Calculated properties

HSE06@PBE gives KLaHf2O6 (potassium lanthanum hafnium oxide) in Fm-3m (at 6 GPa) a theoretical direct gap E_g,dir of 5.002 eV.

GW (G₀W₀@PBE) gives Ga3P2As in P3m1 (at 4 GPa) a theoretical direct gap E_g,dir of 2.071 eV.

In experiments on CdTe (F-43m), the band gap is 1.4 eV (298 K, direct). HSE06 predicts that CdTe (cadmium telluride) has a theoretical direct gap E_g,dir of 1.350 eV.

PBE gives Ca2VN3 (calcium vanadium nitride) in C2/c a theoretical direct gap E_g,dir of 1.851 eV.

PBE+D3(BJ) predicts that GaAlSb2 (gallium aluminum antimonide) in P3m1 has a theoretical direct gap E_g,dir of 0.269 eV.

PBEsol0 predicts that Sr2ZrPbO6 (strontium zirconium lead oxide) in Amm2 (on the lattice of Sr2ZrTiO6) has a theoretical direct gap E_g,dir of 4.622 eV.

optB88-vdW gives Pb3HfTi2O9 (lead hafnium titanium oxide) in Cmmm (at 4 GPa) a theoretical direct gap E_g,dir of 2.195 eV.

HSE06 predicts that BaCaHfTiO6 in I-4 has a theoretical direct gap E_g,dir of 4.379 eV.

Experiment gives SnO2 (P42/mnm) a band gap of 3.7 eV (n-type). PBE+D3 predicts that anatase-type SnO2 in I41/amd (+3% uniaxial strain along [001], other dimensions held) has a theoretical direct gap E_g,dir of 1.531 eV.

HSE06@PBE gives an isolated sheet of Ga4Te2SeS (+2.4% biaxial strain in its plane) a theoretical direct gap E_g,dir of 2.127 eV.

HSE06@PBE gives Ge2ZnO3 in P4mm a theoretical direct gap E_g,dir of 2.276 eV.

Experiment gives GaZnInO4 (R-3m) at ambient pressure a band gap of 3.5 eV (single crystal). HSE06 gives GaZnInO4 (gallium zinc indium oxide) in R3m (at 7.5 GPa) a theoretical direct gap E_g,dir of 3.181 eV.

HSEsol gives Na3LiAl4O8 (sodium lithium aluminum oxide) in C2 (on the lattice of LiCu3Al4O8) a theoretical direct gap E_g,dir of 5.819 eV.

When InGaO3 (β-Ga2O3 type, C2/m) at ambient pressure is measured, the band gap is 3.3 eV (approximate). r2SCAN predicts that InGaO3 II (at 6 GPa) has a theoretical direct gap E_g,dir of 2.673 eV.

LDA gives Pb2ZrTiO6 (lead zirconium titanium oxide) in P4mm (+2.4% biaxial strain in the (001) plane) a theoretical direct gap E_g,dir of 1.793 eV.

revPBE gives InAlSb2 in P-4m2 (-1.5% biaxial strain in the (001) plane) a theoretical direct gap E_g,dir of 0.718 eV.